Calculated properties

Within LAK on r2SCAN geometries, an O atom (bonded to 1 In and 3 Zn; 3.49 Å from the defect) at an O vacancy holding one H (charge -1; as H on metal; the missing O was bonded to 1 In and 2 Zn; nearest metals Zn at 1.7 Å, In at 1.9 Å, Zn at 2.0 Å, Zn at 3.1 Å and Zn at 3.4 Å) in amorphous ternary oxide containing indium and zinc in a mole ratio of 1 to 1 (remark: such values missed their lab check; a learned potential made the glass; it may ionize in a larger cell; metals trap two of the electrons, and in HSE06 such forms are almost never as stable as charge +1) is found to have a quadrupole coupling C_Q of ¹⁷O of 3.12 MHz.